Mo4Al (space group I4/m, #87)
functional: r2SCAN meta-GGA
interband ε2 (3 eV): 25
interband ε2 (5 eV): 15